{"compound": "amorphous Ga-Zn-O with Ga:Zn = 5:1", "system": "O atom (bonded to 3 Ga; 3.60 Å from the defect) at an O vacancy with one H 2.1 Å away (charge -1; as H on metal; the missing O was bonded to 3 Ga; the metals nearest to the vacant site are Ga at 1.5 Å, Ga at 1.6 Å, Ga at 2.1 Å, Ga at 3.2 Å and Zn at 3.3 Å)", "method": "r2SCAN", "remark": "not checked against measurements; a learned potential made the glass; metals trap two of the electrons; without the cell's charged background, about 0.2 eV higher per unit of positive charge; with the core hole its sign may differ", "O 1s XPS binding energy shift (initial-state approximation) referenced to the mean of all O sites in the defect-free film [eV]": -0.03, "O 1s BE shift (initial state only, same atom, defective minus pristine) [eV]": 0.11}
{"compound": "amorphous In2O3", "system": "O atom (bonded to 4 In; 3.36 Å from the defect) at interstitial H (charge -1; as a hydroxyl; nearest metals In at 2.5 Å, In at 2.6 Å, In at 2.7 Å, In at 2.9 Å and In at 3.0 Å)", "method": "r2SCAN", "remark": "not checked against measurements; a learned potential made the glass; it may ionize in a larger cell; metals trap two of the electrons, and in HSE06 such forms are almost never as stable as charge +1; without the cell's charged background, about 0.2 eV higher per unit of positive charge; with the core hole its sign may differ", "O 1s XPS binding energy shift (initial-state approximation) referenced to the mean of all O sites in the defect-free film [eV]": 0.00, "O 1s BE shift (initial state only, same atom, defective minus pristine) [eV]": -0.02}
{"compound": "non-crystalline In–Ga–Zn oxide with [In]:[Ga]:[Zn] = 1:3:2", "system": "O atom (bonded to 2 Ga and 1 Zn; 3.73 Å from the defect) at an O vacancy with one H 3.9 Å away (charge -1; as H on metal; the missing O was bonded to 1 Ga and 3 Zn; the metals nearest to the vacant site are Ga at 1.6 Å, Zn at 1.6 Å, Ga at 2.0 Å, Ga at 3.2 Å and Ga at 3.3 Å)", "method": "r2SCAN", "remark": "not checked against measurements; a learned potential made the glass; it may ionize in a larger cell; metals trap two of the electrons, and in HSE06 such forms are almost never as stable as charge +1; without the cell's charged background, about 0.2 eV higher per unit of positive charge; with the core hole its sign may differ", "O 1s XPS binding energy shift (initial-state approximation) referenced to the mean of all O sites in the defect-free film [eV]": 0.21, "O 1s BE shift (initial state only, same atom, defective minus pristine) [eV]": -0.15}
{"compound": "amorphous In-Zn-O with In:Zn = 1:2", "system": "O atom (bonded to 2 In and 2 Zn; 3.91 Å from the defect) at interstitial H (charge -1; as H on metal; nearest metals Zn at 1.6 Å, Zn at 1.7 Å, Zn at 3.2 Å, Zn at 3.2 Å and Zn at 3.2 Å)", "method": "r2SCAN", "remark": "not checked against measurements; a learned potential made the glass; usually not the lowest form at this charge; without the cell's charged background, about 0.2 eV higher per unit of positive charge; with the core hole its sign may differ", "O 1s XPS binding energy shift (initial-state approximation) referenced to the mean of all O sites in the defect-free film [eV]": -0.25, "O 1s BE shift (initial state only, same atom, defective minus pristine) [eV]": 0.05}
{"compound": "non-crystalline In–Ga–Zn oxide with [In]:[Ga]:[Zn] = 3:1:1", "system": "O atom (bonded to 3 In and 1 Zn; to 3 In without the defect; 3.00 Å from the defect) at an O vacancy (charge +2; the missing O was bonded to 3 In and 1 Zn; nearest metals In at 2.5 Å, In at 2.6 Å, Zn at 2.7 Å, In at 2.9 Å and In at 3.4 Å)", "method": "r2SCAN", "remark": "not checked against measurements; a learned potential made the glass; without the cell's charged background, about 0.2 eV higher per unit of positive charge; with the core hole its sign may differ", "O 1s XPS binding energy shift (initial-state approximation) referenced to the mean of all O sites in the defect-free film [eV]": 0.27, "O 1s BE shift (initial state only, same atom, defective minus pristine) [eV]": 0.67}
{"compound": "amorphous In-Ga oxide (In:Ga = 1:2)", "system": "O atom (bonded to 1 In and 3 Ga; to 2 In and 2 Ga without the defect; 3.95 Å from the defect) at an O vacancy (charge +2; the missing O was bonded to 2 In and 1 Ga; nearest metals In at 1.6 Å, Ga at 2.6 Å, In at 2.6 Å, Ga at 3.1 Å and Ga at 3.6 Å)", "method": "r2SCAN", "remark": "not checked against measurements; a learned potential made the glass; includes a lasting rearrangement of the glass; without the cell's charged background, about 0.2 eV higher per unit of positive charge; with the core hole its sign may differ", "O 1s XPS binding energy shift (initial-state approximation) referenced to the mean of all O sites in the defect-free film [eV]": 1.04, "O 1s BE shift (initial state only, same atom, defective minus pristine) [eV]": 1.25}
{"compound": "amorphous In-Ga-O with In:Ga = 1:5", "system": "interstitial H (charge -1)", "method": "r2SCAN", "remark": "not checked against measurements; a learned potential made the glass; without the cell's charged background, about 0.2 eV higher per unit of positive charge; with the core hole its sign may differ; some sites include a lasting rearrangement of the glass; most sites probably have a lower form", "initial-state O 1s binding energy shift (averaged over O atoms within 4 Å of the defect, relative to the same atoms in the defect-free structure, mean of 32 sites) [eV]": -0.11, "minimum over 32 defect sites of the mean initial-state O 1s core-level binding-energy shift of O atoms within 4 Å of the defect, relative to the same atoms without the defect [eV]": -0.26, "maximum over 32 defect sites of the mean initial-state O 1s core-level binding-energy shift of O atoms within 4 Å of the defect, relative to the same atoms without the defect [eV]": 0.12}
{"compound": "amorphous Ga-Zn oxide (Ga:Zn = 1:5)", "system": "O atom (bonded to 4 Zn; 3.71 Å from the defect) at an O vacancy holding two H (charge +2; as one H on metal and a hydroxyl; the missing O was bonded to 1 Ga and 3 Zn; nearest metals Ga at 1.7 Å, Zn at 2.1 Å, Zn at 2.1 Å, Zn at 2.3 Å and Zn at 3.4 Å)", "method": "r2SCAN", "remark": "not checked against measurements; a learned potential made the glass; without the cell's charged background, about 0.2 eV higher per unit of positive charge; with the core hole its sign may differ", "O 1s XPS binding energy shift (initial-state approximation) referenced to the mean of all O sites in the defect-free film [eV]": -0.34, "O 1s BE shift (initial state only, same atom, defective minus pristine) [eV]": -0.05}
{"compound": "non-crystalline In–Ga–Zn oxide with [In]:[Ga]:[Zn] = 1:2:1", "system": "O atom (neighbours Ga at 1.88 Å (which has 4 O), Ga at 1.99 Å (4 O), Zn at 2.11 Å (4 O), Ga at 2.12 Å (4 O); 3.59 Å from the defect) at interstitial H (charge -1; as H on metal; nearest metals Ga at 1.6 Å, In at 2.1 Å, Zn at 2.9 Å, Zn at 3.4 Å and Zn at 3.4 Å)", "method": "r2SCAN", "remark": "not checked against measurements; a learned potential made the glass; usually not the lowest form at this charge; includes a lasting rearrangement of the glass; without the cell's charged background, about 0.2 eV higher per unit of positive charge; with the core hole its sign may differ", "O 1s XPS binding energy shift (initial-state approximation) referenced to the mean of all O sites in the defect-free film [eV]": 0.71, "O 1s BE shift (initial state only, same atom, defective minus pristine) [eV]": 0.45}
{"compound": "amorphous In-Ga-Zn oxide (In:Ga:Zn = 2:1:2)", "system": "O atom (bonded to 1 In, 1 Ga and 2 Zn; 2.72 Å from the defect) at interstitial H (charge -1; as H on metal; nearest metals Zn at 1.7 Å, Ga at 2.0 Å, Zn at 2.0 Å, Ga at 3.1 Å and Zn at 3.2 Å)", "method": "r2SCAN", "remark": "not checked against measurements; a learned potential made the glass; usually not the lowest form at this charge; without the cell's charged background, about 0.2 eV higher per unit of positive charge; with the core hole its sign may differ", "O 1s XPS binding energy shift (initial-state approximation) referenced to the mean of all O sites in the defect-free film [eV]": 0.43, "O 1s BE shift (initial state only, same atom, defective minus pristine) [eV]": 0.05}
{"compound": "non-crystalline In–Ga–Zn oxide with [In]:[Ga]:[Zn] = 1:1:2", "system": "O atom (bonded to 1 In and 3 Zn; 3.32 Å from the defect) at an O vacancy with one H 4.8 Å away (charge -1; as H on metal; the missing O was bonded to 1 In and 2 Zn; the metals nearest to the vacant site are In at 1.4 Å, Zn at 2.0 Å, Zn at 2.5 Å, Zn at 3.1 Å and Zn at 3.3 Å)", "method": "r2SCAN", "remark": "not checked against measurements; a learned potential made the glass; metals trap two of the electrons, and in HSE06 such forms are almost never as stable as charge +1; without the cell's charged background, about 0.2 eV higher per unit of positive charge; with the core hole its sign may differ", "O 1s XPS binding energy shift (initial-state approximation) referenced to the mean of all O sites in the defect-free film [eV]": -0.21, "O 1s BE shift (initial state only, same atom, defective minus pristine) [eV]": -0.21}
{"compound": "amorphous In-Ga-O with In:Ga = 2:1", "system": "O atom (bonded to 4 In; 3.60 Å from the defect) at interstitial H (charge +1; as a hydroxyl; nearest metals In at 2.6 Å, In at 2.8 Å, In at 2.8 Å, Ga at 3.3 Å and In at 3.6 Å)", "method": "r2SCAN", "remark": "not checked against measurements; a learned potential made the glass; without the cell's charged background, about 0.2 eV higher per unit of positive charge; with the core hole its sign may differ", "O 1s XPS binding energy shift (initial-state approximation) referenced to the mean of all O sites in the defect-free film [eV]": 0.24, "O 1s BE shift (initial state only, same atom, defective minus pristine) [eV]": -0.36}
{"compound": "non-crystalline In–Ga–Zn oxide with [In]:[Ga]:[Zn] = 1:1:4", "system": "O atom (neighbours Ga at 1.85 Å (which has 4 O), Zn at 1.93 Å (5 O), Zn at 1.93 Å (4 O)), non-defective cell, melt-quench realization 5", "method": "r2SCAN", "remark": "not checked against measurements; a learned potential made the glass", "O 1s XPS binding energy shift (initial-state approximation) referenced to the mean of all O sites in the defect-free film [eV]": 0.08}
{"compound": "amorphous In-Ga-O with In:Ga = 3:1", "system": "O atom (bonded to 4 In; 3.78 Å from the defect) at an O vacancy (charge 0; the missing O was bonded to 3 In; nearest metals In at 1.6 Å, In at 1.8 Å, In at 2.3 Å, Ga at 3.6 Å and In at 3.8 Å)", "method": "r2SCAN", "remark": "not checked against measurements; a learned potential made the glass; with the core hole its sign may differ", "O 1s XPS binding energy shift (initial-state approximation) referenced to the mean of all O sites in the defect-free film [eV]": 0.10, "O 1s BE shift (initial state only, same atom, defective minus pristine) [eV]": 0.06}
{"compound": "amorphous In-Ga-O with In:Ga = 1:1", "system": "O atom (bonded to 2 In and 1 Ga; 3.18 Å from the defect) at an O vacancy (charge 0; the missing O was bonded to 2 In and 2 Ga; nearest metals In at 2.0 Å, Ga at 2.0 Å, Ga at 2.4 Å, In at 2.9 Å and In at 3.4 Å)", "method": "r2SCAN", "remark": "not checked against measurements; a learned potential made the glass; with the core hole its sign may differ", "O 1s XPS binding energy shift (initial-state approximation) referenced to the mean of all O sites in the defect-free film [eV]": -0.23, "O 1s BE shift (initial state only, same atom, defective minus pristine) [eV]": -0.03}
{"compound": "amorphous Ga-Zn-O with Ga:Zn = 2:1", "system": "O atom (neighbours Ga at 1.79 Å (which has 4 O), Ga at 1.95 Å (4 O), Zn at 1.99 Å (4 O); 2.53 Å from the defect) at an O vacancy holding one H (charge -1; as H on metal; the missing O was bonded to 3 Ga; nearest metals Ga at 1.5 Å, Ga at 2.0 Å, Zn at 2.7 Å, Ga at 2.8 Å and Zn at 3.4 Å)", "method": "r2SCAN", "remark": "not checked against measurements; a learned potential made the glass; metals trap two of the electrons; without the cell's charged background, about 0.2 eV higher per unit of positive charge; with the core hole its sign may differ", "O 1s XPS binding energy shift (initial-state approximation) referenced to the mean of all O sites in the defect-free film [eV]": -0.70, "O 1s BE shift (initial state only, same atom, defective minus pristine) [eV]": -0.40}
{"compound": "InGaZnO4 quenched into the amorphous state at 3 K ps⁻¹", "system": "O atom (bonded to 1 In and 2 Ga; to 2 In and 2 Ga without the defect; 3.39 Å from the defect) at interstitial H (charge -1; as a hydroxyl; nearest metals Ga at 2.4 Å, Zn at 2.4 Å, In at 2.5 Å, In at 2.8 Å and Ga at 3.3 Å)", "method": "r2SCAN", "remark": "not checked against measurements; a learned potential made the glass; it may ionize in a larger cell; metals trap two of the electrons, and in HSE06 such forms are almost never as stable as charge +1; includes a lasting rearrangement of the glass; without the cell's charged background, about 0.2 eV higher per unit of positive charge; with the core hole its sign may differ", "O 1s XPS binding energy shift (initial-state approximation) referenced to the mean of all O sites in the defect-free film [eV]": -0.43, "O 1s BE shift (initial state only, same atom, defective minus pristine) [eV]": -0.86}
{"compound": "amorphous Ga-Zn-O with Ga:Zn = 1:2", "system": "O atom (bonded to 1 Ga and 3 Zn; 2.95 Å from the defect) at an O vacancy (charge +2; the missing O was bonded to 1 Ga and 3 Zn; nearest metals Zn at 2.3 Å, Zn at 2.8 Å, Zn at 3.3 Å, Zn at 3.3 Å and Zn at 3.6 Å)", "method": "r2SCAN", "remark": "not checked against measurements; a learned potential made the glass; includes a lasting rearrangement of the glass; without the cell's charged background, about 0.2 eV higher per unit of positive charge; with the core hole its sign may differ", "O 1s XPS binding energy shift (initial-state approximation) referenced to the mean of all O sites in the defect-free film [eV]": 0.54, "O 1s BE shift (initial state only, same atom, defective minus pristine) [eV]": 0.38}
{"compound": "non-crystalline In–Ga–Zn oxide with [In]:[Ga]:[Zn] = 1:3:6", "system": "O atom (bonded to 2 In and 1 Zn; 1.66 Å from the defect) at interstitial H (charge +1; as a hydroxyl; nearest metals Zn at 2.3 Å, Zn at 2.4 Å, Zn at 2.8 Å, Zn at 2.9 Å and In at 2.9 Å)", "method": "r2SCAN", "remark": "not checked against measurements; a learned potential made the glass; without the cell's charged background, about 0.2 eV higher per unit of positive charge; with the core hole its sign may differ", "O 1s XPS binding energy shift (initial-state approximation) referenced to the mean of all O sites in the defect-free film [eV]": 0.19, "O 1s BE shift (initial state only, same atom, defective minus pristine) [eV]": 0.37}
{"compound": "amorphous Ga-Zn-O with Ga:Zn = 1:1", "system": "O atom (bonded to 2 Ga and 2 Zn; 2.81 Å from the defect) at interstitial H (charge +1; as a hydroxyl; nearest metals Zn at 2.3 Å, Zn at 2.3 Å, Ga at 2.4 Å, Zn at 2.5 Å and Ga at 3.0 Å)", "method": "r2SCAN", "remark": "not checked against measurements; a learned potential made the glass; without the cell's charged background, about 0.2 eV higher per unit of positive charge; with the core hole its sign may differ", "O 1s XPS binding energy shift (initial-state approximation) referenced to the mean of all O sites in the defect-free film [eV]": 0.79, "O 1s BE shift (initial state only, same atom, defective minus pristine) [eV]": 0.09}
{"compound": "non-crystalline In–Ga–Zn oxide with [In]:[Ga]:[Zn] = 1:4:1", "system": "O atom (bonded to 2 In and 1 Ga; 3.39 Å from the defect) at an O vacancy with one H 3.1 Å away (charge -1; as H on metal; the missing O was bonded to 3 Ga; the metals nearest to the vacant site are Ga at 1.6 Å, Ga at 2.3 Å, Ga at 2.6 Å, Ga at 3.0 Å and Zn at 3.2 Å)", "method": "r2SCAN", "remark": "not checked against measurements; a learned potential made the glass; it may ionize in a larger cell; metals trap two of the electrons, and in HSE06 such forms are almost never as stable as charge +1; includes a lasting rearrangement of the glass; without the cell's charged background, about 0.2 eV higher per unit of positive charge; with the core hole its sign may differ", "O 1s XPS binding energy shift (initial-state approximation) referenced to the mean of all O sites in the defect-free film [eV]": -0.28, "O 1s BE shift (initial state only, same atom, defective minus pristine) [eV]": -0.20}
{"compound": "non-crystalline In–Ga–Zn oxide with [In]:[Ga]:[Zn] = 3:2:1", "system": "O atom (bonded to 2 In and 1 Ga; 3.43 Å from the defect) at an O vacancy (charge +2; the missing O was bonded to 1 In and 2 Ga; nearest metals In at 1.9 Å, Ga at 2.2 Å, Ga at 2.7 Å, Ga at 3.4 Å and Ga at 3.5 Å)", "method": "r2SCAN", "remark": "not checked against measurements; a learned potential made the glass; includes a lasting rearrangement of the glass; without the cell's charged background, about 0.2 eV higher per unit of positive charge; with the core hole its sign may differ", "O 1s XPS binding energy shift (initial-state approximation) referenced to the mean of all O sites in the defect-free film [eV]": 0.10, "O 1s BE shift (initial state only, same atom, defective minus pristine) [eV]": 0.05}
{"compound": "amorphous In-Zn oxide (In:Zn = 1:1)", "system": "O atom (bonded to 3 In and 1 Zn; 2.61 Å from the defect) at an O vacancy holding one H (charge -1; as H on metal; the missing O was bonded to 1 In and 3 Zn; nearest metals Zn at 2.2 Å, Zn at 2.2 Å, Zn at 2.2 Å, In at 2.3 Å and Zn at 2.7 Å)", "method": "r2SCAN", "remark": "not checked against measurements; a learned potential made the glass; it may ionize in a larger cell; metals trap two of the electrons, and in HSE06 such forms are almost never as stable as charge +1; without the cell's charged background, about 0.2 eV higher per unit of positive charge; with the core hole its sign may differ", "O 1s XPS binding energy shift (initial-state approximation) referenced to the mean of all O sites in the defect-free film [eV]": -0.09, "O 1s BE shift (initial state only, same atom, defective minus pristine) [eV]": -0.33}
{"compound": "non-crystalline In–Ga–Zn oxide with [In]:[Ga]:[Zn] = 2:3:1", "system": "O atom (bonded to 2 In and 1 Ga; 2.40 Å from the defect) at an O vacancy holding two H (charge 0; as two H on metals; the missing O was bonded to 2 In and 2 Ga; nearest metals Ga at 2.2 Å, In at 2.3 Å, In at 2.4 Å, Ga at 2.5 Å and In at 3.4 Å)", "method": "r2SCAN", "remark": "not checked against measurements; a learned potential made the glass; with the core hole its sign may differ", "O 1s XPS binding energy shift (initial-state approximation) referenced to the mean of all O sites in the defect-free film [eV]": -0.01, "O 1s BE shift (initial state only, same atom, defective minus pristine) [eV]": -0.32}
{"compound": "non-crystalline In–Ga–Zn oxide with [In]:[Ga]:[Zn] = 5:1:3", "system": "O atom (bonded to 3 In and 1 Zn; 3.45 Å from the defect) at interstitial H (charge -1; as a hydroxyl; nearest metals Ga at 2.3 Å, Zn at 2.4 Å, In at 2.7 Å, Zn at 2.8 Å and In at 2.9 Å)", "method": "r2SCAN", "remark": "not checked against measurements; a learned potential made the glass; it may ionize in a larger cell; metals trap two of the electrons, and in HSE06 such forms are almost never as stable as charge +1; includes a lasting rearrangement of the glass; without the cell's charged background, about 0.2 eV higher per unit of positive charge; with the core hole its sign may differ", "O 1s XPS binding energy shift (initial-state approximation) referenced to the mean of all O sites in the defect-free film [eV]": 0.14, "O 1s BE shift (initial state only, same atom, defective minus pristine) [eV]": 0.23}
{"compound": "amorphous In-Zn-O with In:Zn = 1:5", "system": "O atom (bonded to 1 In and 3 Zn; 2.87 Å from the defect) at an O vacancy with one H 2.2 Å away (charge -1; as H on metal; the missing O was bonded to 4 Zn; the metals nearest to the vacant site are Zn at 1.6 Å, Zn at 1.6 Å, Zn at 1.9 Å, Zn at 2.3 Å and Zn at 3.4 Å)", "method": "r2SCAN", "remark": "not checked against measurements; a learned potential made the glass; it may ionize in a larger cell; metals trap two of the electrons, and in HSE06 such forms are almost never as stable as charge +1; without the cell's charged background, about 0.2 eV higher per unit of positive charge; with the core hole its sign may differ", "O 1s XPS binding energy shift (initial-state approximation) referenced to the mean of all O sites in the defect-free film [eV]": -0.30, "O 1s BE shift (initial state only, same atom, defective minus pristine) [eV]": 0.12}
{"compound": "amorphous Ga2O3", "system": "O atom (of a hydroxyl; neighbours Ga at 1.90 Å (which has 5 O), Ga at 2.10 Å (6 O); H at 0.973 Å; 0.97 Å from the defect) at interstitial H (charge +1; as a hydroxyl; nearest metals Ga at 2.3 Å, Ga at 2.6 Å, Ga at 2.7 Å, Ga at 2.7 Å and Ga at 2.9 Å)", "method": "r2SCAN", "remark": "not checked against measurements; a learned potential made the glass; without the cell's charged background, about 0.2 eV higher per unit of positive charge; with the core hole its sign may differ", "O 1s XPS binding energy shift (initial-state approximation) referenced to the mean of all O sites in the defect-free film [eV]": 0.80, "O 1s BE shift (initial state only, same atom, defective minus pristine) [eV]": 1.53}
{"compound": "amorphous In-Zn-O with In:Zn = 2:1", "system": "O atom (bonded to 4 In; 3.25 Å from the defect) at an O vacancy (charge 0; the missing O was bonded to 2 In and 1 Zn; nearest metals In at 1.5 Å, In at 1.9 Å, Zn at 2.1 Å, Zn at 3.6 Å and In at 3.6 Å)", "method": "r2SCAN", "remark": "not checked against measurements; a learned potential made the glass; includes a lasting rearrangement of the glass; with the core hole its sign may differ", "O 1s XPS binding energy shift (initial-state approximation) referenced to the mean of all O sites in the defect-free film [eV]": -0.37, "O 1s BE shift (initial state only, same atom, defective minus pristine) [eV]": -0.12}
{"compound": "non-crystalline In–Ga–Zn oxide with [In]:[Ga]:[Zn] = 5:1:6", "system": "O atom (bonded to 3 In and 1 Zn; 3.24 Å from the defect) at interstitial H (charge +1; as a hydroxyl; nearest metals In at 2.6 Å, In at 2.6 Å, Zn at 2.7 Å, Zn at 2.7 Å and In at 3.0 Å)", "method": "r2SCAN", "remark": "not checked against measurements; a learned potential made the glass; without the cell's charged background, about 0.2 eV higher per unit of positive charge; with the core hole its sign may differ", "O 1s XPS binding energy shift (initial-state approximation) referenced to the mean of all O sites in the defect-free film [eV]": 0.02, "O 1s BE shift (initial state only, same atom, defective minus pristine) [eV]": 0.07}
{"compound": "amorphous In-Ga-Zn oxide (In:Ga:Zn = 2:2:1)", "system": "O atom (bonded to 2 In and 1 Ga; 3.51 Å from the defect) at interstitial H (charge +1; as a hydroxyl; nearest metals In at 2.7 Å, Zn at 2.9 Å, In at 3.0 Å, Zn at 3.0 Å and In at 3.0 Å)", "method": "r2SCAN", "remark": "not checked against measurements; a learned potential made the glass; includes a lasting rearrangement of the glass; without the cell's charged background, about 0.2 eV higher per unit of positive charge; with the core hole its sign may differ", "O 1s XPS binding energy shift (initial-state approximation) referenced to the mean of all O sites in the defect-free film [eV]": -0.40, "O 1s BE shift (initial state only, same atom, defective minus pristine) [eV]": -0.20}